Simulation summary

B2 RhAl in Pm-3m (+2% biaxial strain in the (110) plane) was studied in PET-MAD-S 1.6 (machine-learned potential), where its energy relative to the unstrained cell equals 11.05 meV/atom and its mean in-plane stress, positive in tension equals 6.403 GPa.
orthorhombic Ga<sub>4</sub>AlInN<sub>6</sub> in Cmmm (under uniaxial strain of +1.6% in the [001] direction) was studied in r²SCAN, where its energy relative to the unstrained cell equals 1.790 meV/atom and its uniaxial stress, positive in tension equals 3.575 GPa.
Within EAM (force field), monoclinic CoNi<sub>4</sub>Cu<sub>3</sub> in P2/m ((001) in-plane biaxial strain of -1%) is found to have an energy relative to the unstrained cell of 2.588 meV/atom and a mean in-plane stress, positive in tension of -3.775 GPa.
Within r2SCAN+D3(BJ), triclinic C<sub>9</sub>H<sub>9</sub>NO<sub>2</sub> in P-1 ((001) in-plane biaxial strain of -2.4%) is found to have an energy relative to the unstrained cell of 0.985 meV/atom and a mean in-plane stress, positive in tension of -0.820 GPa.
tetragonal Cu<sub>2</sub>ZnSnS<sub>4</sub> in I-42m (under uniaxial strain of +0.75% in the [110] direction) was studied in PBEsol, where its energy relative to the unstrained cell equals 0.265 meV/atom and its uniaxial stress, positive in tension equals 0.660 GPa.
Within Stillinger-Weber (force field), 15R-ZnS in R3m (+1.5% strain along the [0001] axis, no transverse cell relaxation) is found to have an energy relative to the unstrained cell of 1.421 meV/atom and a uniaxial stress, positive in tension of 1.496 GPa.
Within PBEsol, monoclinic Ga<sub>2</sub>B<sub>3</sub>N<sub>5</sub> in Cm ((010) in-plane biaxial strain of +1.5%) is found to have an energy relative to the unstrained cell of 7.298 meV/atom and a mean in-plane stress, positive in tension of 10.03 GPa.
Within PET-OMat-S (machine-learned potential), corundum-type Ti<sub>2</sub>O<sub>3</sub> in R-3c (under uniaxial strain of -1.5% in the [1-100] direction) is found to have an energy relative to the unstrained cell of 1.317 meV/atom and a uniaxial stress, positive in tension of -2.715 GPa.
scheelite LuNbO4 in I41/a (+2.4% biaxial strain in the (001) plane, other dimensions held) was studied in PBEsol (remark: doubtful: two programs disagree under PBEsol), where its energy relative to the unstrained cell equals 15.30 meV/atom.
NaLi3Au4Br8 in R-3m (+1.2% biaxial strain in the (0001) plane) was studied in vdW-DF2, where its energy relative to the unstrained cell equals 0.785 meV/atom and its mean in-plane stress, positive in tension equals 0.324 GPa.
Ti8Ge in I4/mmm (+2% uniaxial strain along [110], other dimensions held) was studied in MACE-MPA-0 (machine-learned potential) (remark: doubtful: it relaxed to a cell whose proportions differ from the given one's by over 8%), where its energy relative to the unstrained cell equals 3.003 meV/atom and its uniaxial stress, positive in tension equals 2.867 GPa.
La2PbI2 in R-3m (+0.5% biaxial strain in the (001) plane) was studied in vdW-DF3-opt1, where its energy relative to the unstrained cell equals 0.301 meV/atom and its mean in-plane stress, positive in tension equals 0.262 GPa.
Within MACE-MPA-0 (machine-learned potential), trigonal RuIr in P-3m1 ((0001) in-plane biaxial strain of -2%) is found to have an energy relative to the unstrained cell of 31.30 meV/atom and a mean in-plane stress, positive in tension of -18.60 GPa.
tetragonal Sc<sub>2</sub>CrNi<sub>9</sub> in P4/mmm (under uniaxial strain of +0.5% in the [001] direction) was studied in PET-OMat-S (machine-learned potential), where its energy relative to the unstrained cell equals 0.123 meV/atom and its uniaxial stress, positive in tension equals 0.675 GPa.
LiNbO3-type ZnSnO<sub>3</sub> (under uniaxial strain of +3.6% in the [1-100] direction) was studied in PET-OMat-S (machine-learned potential), where its energy relative to the unstrained cell equals 9.299 meV/atom and its uniaxial stress, positive in tension equals 6.995 GPa.
Within MACE-MPA-0 (machine-learned potential), wurtzite-kesterite Ag<sub>2</sub>ZnSiS<sub>4</sub> (under uniaxial strain of +0.5% in the [001] direction) is found to have an energy relative to the unstrained cell of 0.077 meV/atom and a uniaxial stress, positive in tension of 0.236 GPa.